## ordered Sn0.4375Ge0.125Si0.4375 [P3m1], at 4 GPa
TPSS results
density of states within about 0.4 eV of the Fermi energy: 0.163 states/eV per atom

## CaMn4O8 [R-3m], -0.5% biaxial strain in the (0001) plane
PBEsol results
density of states within about 0.4 eV of the Fermi energy: 0.382 states/eV per atom
electron spin polarization in an energy window around E_F: -98.98 %
highest spin magnetic moment among all atomic sites: 2.116 μB
strain energy: 0.640 meV atom⁻¹
average in-plane stress (tensile positive): -1.651 GPa